Crystal & System & Functional & Remark & Quadrupole coupling C_Q of ²H [MHz] & Field-gradient asymmetry η \\
\hline
amorphous oxide of Ga and Zn in the atomic ratio 1:1 & H atom (neighbours Zn at 1.66 Å (which has 4 O), Ga at 1.76 Å (4 O); nearest O at 2.41 and 2.41 Å) at interstitial H (charge -1; as H on metal; nearest metals Zn at 1.7 Å, Ga at 1.8 Å, Zn at 2.6 Å, Ga at 2.7 Å and Zn at 2.7 Å) & LAK on r2SCAN geometries & such values missed their lab check, which had only other elements; a learned potential made the glass; usually not the lowest form at this charge; the sign means little, as η is near 1 & 0.045 & 0.96 \\
amorphous oxide of In and Zn in the atomic ratio 2:1 & H atom (neighbours In at 1.79 Å (which has 5 O), In at 2.31 Å (5 O); nearest O at 2.31 and 2.58 Å) at an O vacancy holding two H (charge 0; as two H on metals; the missing O was bonded to 4 In; nearest metals In at 1.9 Å, In at 2.1 Å, In at 2.4 Å, In at 2.6 Å and In at 3.4 Å) & DFT (r2SCAN) & such values missed their lab check, which had only other elements; a learned potential made the glass & 0.044 & 0.30 \\
amorphous mixed oxide of indium, gallium and zinc in the atomic proportions 3:2:1 & H atom (of a hydroxyl; nearest O at 0.970 and 2.44 Å; its O has Ga at 1.89 Å (which has 4 O), In at 2.22 Å (6 O); H at 1.60 Å) at an O vacancy holding two H (charge +2; as one H on metal and a hydroxyl; the missing O was bonded to 1 In, 1 Ga and 1 Zn; nearest metals Zn at 1.9 Å, Ga at 1.9 Å, In at 2.3 Å, Ga at 3.3 Å and In at 3.7 Å) & HSE06 on r2SCAN geometries & such values missed their lab check, which had only other elements; a learned potential made the glass & 0.280 & 0.08 \\
amorphous oxide of In and Ga in the atomic ratio 2:1 & H atom (of a hydroxyl; nearest O at 0.973 and 2.00 Å; its O has In at 2.26 Å (which has 6 O), In at 2.32 Å (6 O)) at interstitial H (charge +1; as a hydroxyl; nearest metals In at 2.5 Å, Ga at 2.6 Å, In at 2.6 Å, Ga at 2.8 Å and In at 2.8 Å) & DFT (r2SCAN) & such values missed their lab check, which had only other elements; a learned potential made the glass & 0.269 & 0.04 \\
amorphous oxide of In and Ga in the atomic ratio 1:5 & H atom (neighbours Ga at 1.57 Å (which has 3 O); nearest O at 2.44 and 2.50 Å) at interstitial H (charge -1; as H on metal; nearest metals Ga at 1.6 Å, Ga at 2.3 Å, Ga at 2.4 Å, Ga at 2.9 Å and In at 3.2 Å) & DFT (r2SCAN) & such values missed their lab check, which had only other elements; a learned potential made the glass; usually not the lowest form at this charge & 0.081 & 0.09 \\
amorphous In₂O₃ (a-In₂O₃) & H atom (of a hydroxyl; nearest O at 0.976 and 1.90 Å; its O has In at 2.19 Å (which has 6 O), In at 2.32 Å (6 O), In at 2.43 Å (7 O)) at interstitial H (charge +1; as a hydroxyl; nearest metals In at 2.4 Å, In at 2.7 Å, In at 2.7 Å, In at 2.8 Å and In at 2.8 Å) & HSE06 on r2SCAN geometries & such values missed their lab check, which had only other elements; a learned potential made the glass & 0.263 & 0.03 \\
amorphous Ga-Zn oxide (Ga:Zn = 2:1) & H atom (neighbours Ga at 1.56 Å (which has 3 O); nearest O at 2.60 and 2.62 Å) at an O vacancy holding one H (charge -1; as H on metal; the missing O was bonded to 3 Ga; nearest metals Ga at 1.2 Å, Ga at 1.8 Å, Ga at 2.8 Å, Ga at 2.9 Å and Zn at 3.5 Å) & DFT (r2SCAN) & such values missed their lab check, which had only other elements; a learned potential made the glass; metals trap two of the electrons & 0.078 & 0.03 \\
amorphous oxide of In and Ga in the atomic ratio 1:1 & H atom (neighbours Ga at 1.56 Å (which has 3 O), In at 2.05 Å (5 O); nearest O at 2.37 and 2.46 Å) at an O vacancy holding one H (charge +1; as H on metal; the missing O was bonded to 2 In and 2 Ga; nearest metals Ga at 1.6 Å, In at 2.2 Å, In at 2.3 Å, Ga at 2.6 Å and Ga at 3.6 Å) & DFT (r2SCAN) & such values missed their lab check, which had only other elements; a learned potential made the glass & 0.097 & 0.12 \\
amorphous mixed oxide of indium, gallium and zinc in the atomic proportions 1:1:4 & H atom (of a hydroxyl; nearest O at 0.988 and 1.70 Å; its O has Zn at 2.04 Å (which has 4 O), Ga at 2.07 Å (5 O), Zn at 2.31 Å (4 O)) at interstitial H (charge -1; as a hydroxyl; nearest metals Zn at 2.4 Å, Ga at 2.6 Å, Zn at 2.6 Å, Ga at 2.7 Å and Zn at 2.8 Å) & LAK on r2SCAN geometries & such values missed their lab check, which had only other elements; a learned potential made the glass; the structure isn't a minimum in HSE06; it may ionize in a larger cell; metals trap two of the electrons, and in HSE06 such forms are almost never as stable as charge +1; includes a lasting rearrangement of the glass & 0.218 & 0.06 \\
amorphous Ga2O3 & H atom (neighbours Ga at 1.67 Å (which has 4 O), Ga at 1.89 Å (4 O); nearest O at 2.44 and 2.48 Å) at an O vacancy holding one H (charge -1; as H on metal; the missing O was bonded to 3 Ga; nearest metals Ga at 1.9 Å, Ga at 2.0 Å, Ga at 2.2 Å, Ga at 3.0 Å and Ga at 3.2 Å) & LAK on r2SCAN geometries & such values missed their lab check, which had only other elements; a learned potential made the glass; metals trap two of the electrons & 0.067 & 0.23 \\
amorphous oxide of In and Zn in the atomic ratio 5:1 & H atom (neighbours In at 1.78 Å (which has 4 O), In at 2.20 Å (4 O); nearest O at 2.59 and 2.85 Å) at an O vacancy holding one H (charge +1; as H on metal; the missing O was bonded to 3 In; nearest metals In at 2.1 Å, In at 2.3 Å, In at 2.4 Å, Zn at 3.1 Å and In at 3.8 Å) & LAK on r2SCAN geometries & such values missed their lab check, which had only other elements; a learned potential made the glass & 0.061 & 0.18 \\
amorphous oxide of In and Zn in the atomic ratio 1:5 & H atom (neighbours Zn at 1.74 Å (which has 3 O), In at 2.00 Å (5 O); nearest O at 2.67 and 2.87 Å) at an O vacancy holding one H (charge +1; as H on metal; the missing O was bonded to 2 In and 1 Zn; nearest metals Zn at 2.0 Å, In at 2.1 Å, In at 2.5 Å, Zn at 2.8 Å and Zn at 3.2 Å) & DFT (r2SCAN) & such values missed their lab check, which had only other elements; a learned potential made the glass & 0.055 & 0.17 \\
amorphous oxide of Ga and Zn in the atomic ratio 5:1 & H atom (neighbours Ga at 1.52 Å (which has 3 O); nearest O at 2.31 and 2.80 Å) at an O vacancy holding two H (charge 0; as two H on metals; the missing O was bonded to 3 Ga; nearest metals Ga at 1.9 Å, Ga at 2.1 Å, Ga at 2.6 Å, Ga at 3.0 Å and Ga at 3.4 Å) & HSE06 on r2SCAN geometries & such values missed their lab check, which had only other elements; a learned potential made the glass & 0.087 & 0.07 \\
amorphous oxide of In and Zn in the atomic ratio 1:2 & H atom (neighbours Zn at 1.72 Å (which has 4 O), Zn at 1.87 Å (3 O); nearest O at 2.65 and 2.66 Å) at an O vacancy with one H 2.9 Å away (charge -1; as H on metal; the missing O was bonded to 4 Zn; the metals nearest to the vacant site are Zn at 1.5 Å, Zn at 1.6 Å, Zn at 1.8 Å, Zn at 2.3 Å and Zn at 3.2 Å) & LAK on r2SCAN geometries & such values missed their lab check, which had only other elements; a learned potential made the glass; it may ionize in a larger cell; metals trap two of the electrons, and in HSE06 such forms are almost never as stable as charge +1 & 0.044 & 0.34 \\
amorphous mixed oxide of indium, gallium and zinc in the atomic proportions 3:1:1 & H atom (of a hydroxyl; nearest O at 0.981 and 1.93 Å; its O has Ga at 1.96 Å (which has 6 O), In at 2.14 Å (5 O)) at an O vacancy holding two H (charge +2; as one H on metal and a hydroxyl; the missing O was bonded to 2 In and 1 Ga; nearest metals Ga at 1.7 Å, In at 2.3 Å, In at 2.9 Å, In at 3.3 Å and Zn at 3.4 Å) & HSE06 on r2SCAN geometries & such values missed their lab check, which had only other elements; a learned potential made the glass; includes a lasting rearrangement of the glass & 0.244 & 0.11 \\
amorphous mixed oxide of indium, gallium and zinc in the atomic proportions 4:1:1 & H atom (neighbours Zn at 1.69 Å (which has 4 O), In at 1.80 Å (5 O); nearest O at 2.62 and 2.81 Å) at interstitial H (charge -1; as H on metal; nearest metals Zn at 1.7 Å, In at 1.8 Å, Ga at 2.8 Å, In at 3.3 Å and In at 3.4 Å) & HSE06 on r2SCAN geometries & such values missed their lab check, which had only other elements; a learned potential made the glass; usually not the lowest form at this charge & 0.067 & 0.40 \\
amorphous oxide of Ga and Zn in the atomic ratio 1:2 & H atom (of a hydroxyl; nearest O at 0.968 and 2.71 Å; its O has Zn at 2.06 Å (which has 4 O), Zn at 2.08 Å (4 O), Zn at 2.08 Å (4 O)) at interstitial H (charge -1; as a hydroxyl; nearest metals Zn at 2.4 Å, Zn at 2.6 Å, Zn at 2.6 Å, Zn at 2.6 Å and Zn at 2.7 Å) & LAK on r2SCAN geometries & such values missed their lab check, which had only other elements; a learned potential made the glass; metals trap two of the electrons, and in HSE06 such forms are almost never as stable as charge +1; includes a lasting rearrangement of the glass & 0.294 & 0.04 \\